| Crystal | Case | Method | Remark | Result |
|---|---|---|---|---|
| Hf(CH3O)(MeCp)2(CH3) adsorbed on Si-terminated HfSi(210) (axes b < c < a) | - | rev-vdW-DF2 | - | longest C-C bond length within the adsorbate 1.50 Å; Hf-O bond length within the adsorbate 2.29 Å; C-O bond length within the adsorbate 1.44 Å |
| Ni(Me-amd)2 adsorbed on Al-terminated NiAl(100) | Me-amd: N,N'-dimethylacetamidinate | rev-vdW-DF2 | some starts fell apart, so it may be short-lived | longest C-C bond length within the adsorbate 1.53 Å; Ni-C bond length within the adsorbate 2.09 Å |
| Ru(hfac)2(CO)2 adsorbed on Ru(0001) precovered with 13.2 Al per nm² | 1.59 nm² cell, hfac: hexafluoroacetylacetonate | rev-vdW-DF2 | the surface itself rearranges; an adsorbed state may be short-lived; the search may have missed a lower arrangement of the layer | longest C-C bond length within the adsorbate 1.54 Å; longest C-F bond length within the adsorbate 1.38 Å |